First-principles data

formula, symmetry, system, functional, remark, result
amorphous Al2O3/amorphous SiO2 heterostructure, -, Al atom (bonded to 4 O at 1.72 to 1.88 Å; 3.9 Å from the defect's centre; 4.7 Å into the amorphous Al2O3 from the interface) at interstitial H (charge +1; 5.1 Å into the amorphous Al2O3 from the interface) in a stack, r2SCAN ΔSCF on HSE06 geometries, atoms' shifts narrowly missed their lab check; one small model of the interface; includes a wider rearrangement of the stack; the frozen core made Al's shifts 12% off in test molecules, Al 2p core-level shift relative to the same atom in the defect-free structure 0.33 eV
IGZO, R3m, "H_i defect, ordered host, 1×10²⁰ defects per cm³ in charge state +1, excluding free-carrier scattering", HSE06 (partly with r2SCAN force constants) + T-matrix and Boltzmann transport, "the same calculation in r2SCAN missed its lab check on dopants that give free carriers; the defect's scattering is probably a little low; the real, disordered material conducts heat much less well; rough, as an atom is too loosely held to be harmonic", average defect scattering rate of 0.5 THz phonons from the force-constant difference alone 0.074 ns⁻¹; average defect scattering rate of 1 THz phonons from the force-constant difference alone 1.1 ns⁻¹; average defect scattering rate of 1.5 THz phonons from the force-constant difference alone 8.5 ns⁻¹; average defect scattering rate of 2 THz phonons from the force-constant difference alone 39 ns⁻¹; average defect scattering rate of 3 THz phonons from the force-constant difference alone 71 ns⁻¹; average defect scattering rate of 4 THz phonons from the force-constant difference alone 63 ns⁻¹
wurtzite GaN, P63mc, "Sn on Ga's site next to a vacancy of Ga, net spin 1 μB at charge -1 and 0 μB at charge -2", HSE06, such values missed their lab check, PL band width W(0 K) for electron capture by the -1 state 0.43 eV
α-cristobalite SiO2(101) with 4.9 single silanols per nm², -, "band of the Si-O stretch of O bonded to Hf and Si (mixed with the bend of OH bonded to Hf and Si; one mode per cell) at the reacting site after the step O-HfCl3* + N2H4 → O-HfCl2(NHNH2)* + HCl (earlier: HfCl4 binds at O-H and loses Cl as HCl), 1.6 nm² cell", PBEsol, the product may have lower forms, average length of the stretching bonds 1.617 Å
one Pt dopant at a first-layer Ir lattice site of the Ir(111) slab, -, -, rev-vdW-DF2, -, Pt height above the topmost atoms of the clean surface 0.10 Å; off-centre displacement of the platinum atom 0.10 Å; Pt–Ir nearest-neighbour distance 2.76 Å; q_Bader(Pt) -0.20 e; maximum relaxation distance of any host atom 0.03 Å
monoclinic hafnium dioxide, -, "H_i defect, N↑ − N↓ equivalent to 0 μB at q = +1 and 1 μB at q = 0, higher-lying local minimum at q = 0", r2SCAN, one charge is never the lowest (negative U); one charge would lose its carrier to a band; the host also self-traps holes; such energies were too low in their lab check, vertical emission energy for radiative hole capture at charge state 0 3.82 eV
aluminium nitride, -, "Li_i defect, charge state +1, free-carrier scattering neglected, defect concentration 1 × 10²⁰ cm⁻³, directionally averaged", HSE06 (partly with r2SCAN force constants) + T-matrix and Boltzmann transport, the same calculation in r2SCAN missed its lab check on dopants that give free carriers; the defect's scattering is probably a little low, "κL (300 K, boundary MFP 20 nm) 30.4 W/m·K; κL (300 K, boundary MFP 100 nm) 71.4 W/m·K; κL (300 K, boundary MFP 1000 nm) 147 W/m·K"
near-interfacial oxygen vacancy in the HfO2/Si(001) system, -, "5.2 Å deep in a-HfO2 on the lower Si(001) face, interface 2, 3 Hf neighbours", TASK, one site in one model; one charge is only metastable; the defect moves or rebonds away from this site; a nearby site is lower; a lower structure may be missing; the same calculation in HSE06 missed its lab check, +2/+1 CTL with respect to the VBM of Si 2.06 eV